{"formula": "tetragonal Tl3AgP2Se2", "sg": "P-4m2", "xc": "PET-OMAD-S (machine-learned potential)", "remark": "without LO-TO splitting", "top zone-centre optical mode [cm-1]": 287}
{"formula": "Pb2HfGeN4", "sg": "Cm", "xc": "r2SCAN meta-GGA", "density [g/cc]": 9.175, "mean nearest-neighbour distance [angstrom]": 2.006, "a-axis lattice constant [angstrom]": 9.671, "b-axis length [angstrom]": 5.952, "unit-cell parameter c [angstrom]": 5.399, "β angle of the conventional unit cell [°]": 122.8}
{"formula": "trigonal ordered Hg0.25Cd0.75S0.5Te0.5", "sg": "P3m1", "xc": "Stillinger-Weber (force field)", "mean atomic volume [Å3/atom]": 29.1}
{"formula": "ScHfRhZn", "sg": "P4mm", "xc": "HSE06 hybrid DFT", "remark": "doubtful: it includes the strain energy of another functional's geometry", "formation enthalpy [eV/atom]": -0.69}
{"formula": "trigonal ordered Cd0.5Mg0.5Se0.25Te0.75", "sg": "P3m1", "xc": "r2SCAN+rVV10", "electron effective mass [m₀]": 0.15}
{"formula": "TiTa4", "sg": "R-3m", "case": "-3.6% biaxial strain in the (0001) plane", "xc": "PET-OMAD-S (machine-learned potential)", "remark": "without LO-TO splitting", "top zone-centre optical mode [cm-1]": 218}
{"formula": "monoclinic ZnN2F2", "sg": "C2/m", "xc": "DFT-LDA", "electron effective mass [m₀]": 0.80}
{"formula": "LuSeF", "sg": "P4/nmm", "xc": "DFT (PBEsol)", "theoretical VBM–CBM gap [eV]": 0.88}
{"formula": "MgIrGa", "sg": "I4mm", "xc": "r2SCAN meta-GGA", "remark": "doubtful", "maximum distance from Ga to its first-shell neighbors [angstrom]": 3.248}
{"formula": "tetragonal SnV2", "sg": "I4/mmm", "xc": "r2SCAN+D3(BJ)", "theoretical VBM–CBM gap [eV]": 0.00}
{"formula": "Ni2AuCu", "sg": "P4/mmm", "xc": "TPSS", "remark": "doubtful: it includes the strain energy of another functional's geometry", "formation enthalpy [eV/atom]": 0.07}
{"formula": "hexagonal Pt6WV", "sg": "P-6m2", "xc": "mBEEF", "mean atomic volume [Å3/atom]": 14.4}
{"formula": "monoclinic ordered Cs3AuI0.5Br1.5", "sg": "C2", "xc": "MN15", "remark": "doubtful: it includes the strain energy of another functional's geometry", "ΔE_mix vs. Immm Cs3AuI2 and Immm Cs3AuBr2 [meV/atom]": 1.965}
{"formula": "orthorhombic AuTa5", "sg": "Cmmm", "xc": "r2SCAN meta-GGA", "DOS within ~0.2 eV of E_F [states/eV per atom]": 0.829}
{"formula": "orthorhombic YGe3", "sg": "Cmcm", "case": "+2% uniaxial strain parallel to [010]", "xc": "r2SCAN meta-GGA", "remark": "without LO-TO splitting", "top zone-centre optical mode [cm-1]": 246}
{"formula": "AlB2N3", "sg": "P63mc", "case": "at 4 GPa", "xc": "DFT (PBEsol)", "theoretical E_g^dir [eV]": 4.860}
{"formula": "tetragonal LaBaS2F", "sg": "P4/nmm", "xc": "PBEsol+D3(BJ)", "remark": "without LO-TO splitting", "top zone-centre optical mode [cm-1]": 378}
{"formula": "SrAlSi", "sg": "P4/nmm", "case": "on the lattice of CaAlSi", "experimental value": "unstrained SrAlSi (phase not stated): band gap 0 eV (a metal, no gap)", "xc": "HSE06 hybrid DFT", "theoretical VBM–CBM gap [eV]": 0.00}
{"formula": "tetragonal Cu4Ni", "sg": "I4/m", "case": "ε_biax = -2.4% in the (001) plane", "xc": "optPBE-vdW", "DOS within ~0.2 eV of E_F [states/eV per atom]": 0.430, "total energy per atom referenced to zero strain [meV/atom]": 6.928, "average of the two in-plane principal stresses (tension taken as positive) [GPa]": -4.198}
{"formula": "trigonal GaInY", "sg": "P3m1", "xc": "HSE06 hybrid DFT", "remark": "doubtful: it relaxed to a cell whose proportions differ from the given one's by over 8%", "formation enthalpy [eV/atom]": -0.58}
{"formula": "monoclinic InCd2NaSe3S", "sg": "Cm", "case": "at the lattice parameters of NaCd2GaSe3S", "xc": "DFT (PBEsol)", "remark": "doubtful", "ε_∞ (isotropic average)": 6.335, "static refractive index n(0) averaged over directions": 2.517}
{"formula": "TiZrSSe3", "sg": "P3m1", "case": "on the lattice of TiPtSSe3", "xc": "r2SCAN meta-GGA", "theoretical VBM–CBM gap [eV]": 0.00}
{"formula": "cubic In5Mg3Ni4", "sg": "P-43m", "xc": "OFR2", "mean atomic volume [Å3/atom]": 18.8}
{"formula": "tetragonal CuWTi2", "sg": "P4/mmm", "xc": "SCAN", "formation enthalpy [eV/atom]": -0.10}
{"formula": "La3AlO", "sg": "Pm-3m", "xc": "PET-OMAD-S (machine-learned potential)", "modulus of rigidity (Hill average) [GPa]": 24.11, "E_Hill [GPa]": 64.11, "C11 [GPa]": 118.0, "C12 [GPa]": 35.01, "C44 [GPa]": 16.50, "polycrystalline Poisson's ratio ν (Hill average)": 0.330}
{"formula": "Ba4Mg2PdAuSn4", "sg": "Imm2", "xc": "DFT (PBEsol)", "elastic Debye temperature θ_D [K]": 155.8}
{"formula": "chalcopyrite CdGeP2", "sg": "I-42d", "experimental value": "formation enthalpy -97.2 kJ/mol, or -0.252 eV/atom", "xc": "TM", "formation enthalpy [eV/atom]": -0.04}
{"formula": "InAlP2", "sg": "P-4m2", "case": "at 0.5 GPa", "xc": "r2SCAN meta-GGA", "remark": "without LO-TO splitting", "top zone-centre optical mode [cm-1]": 433}
{"formula": "monoclinic AgYGe2S4", "sg": "P2/m", "xc": "DFT (PBEsol)", "formation enthalpy [eV/atom]": -0.77}
{"formula": "monoclinic Pt2Ta2HfS10", "sg": "C2/m", "case": "ε_biax = -0.75% in the (100) plane", "xc": "HSE06+D3(BJ)", "mean atomic volume [Å3/atom]": 18.6}
{"formula": "orthorhombic TaHfB4", "sg": "Pmmm", "case": "at the lattice parameters of HfZrB4", "xc": "HSE06 hybrid DFT", "DOS within ~0.2 eV of E_F [states/eV per atom]": 0.208}
{"formula": "HfSnS2Te2", "sg": "P3m1", "case": "+1% uniaxial strain along [11-20]", "xc": "rVV10", "remark": "without LO-TO splitting", "top zone-centre optical mode [cm-1]": 274}